Ba4CaTe5 (I4/mmm), +2.4% biaxial strain in the (110) plane, other dimensions held / GGA-PBEsol / lowest optical phonon at the zone centre (negative if imaginary) 21.54 cm⁻¹
YScCu6 (P4/mmm) / HSE / lowest optical phonon at the zone centre (negative if imaginary) -50.44 cm⁻¹